Computed values

r2SCAN predicts that a neutral hydrogen interstitial defect in Ba2PdAg3Sb4 in P-4m2 (30-atom cell) (remark: doubtful) has a density of states within about 0.4 eV of the Fermi level of 0.352 states/eV per atom.